Simulation summary

rev-vdW-DF2 run on CH3Cl on Rh(100) (remark: this method missed its lab check) finished: adsorption energy ΔE_ads (exothermic negative) = -0.65 eV, energy of formation from CH4(g), HCl(g) and H2(g) = 0.20 eV